First-principles data

With r²SCAN, harmonic, we obtain for the Rb-K-Ag-Bi compound RbK2Ag3Bi2 [No. 166] (element: Rb) a root-mean-square displacement of Rb along one axis at 298 K by r2SCAN of 0.188 Å.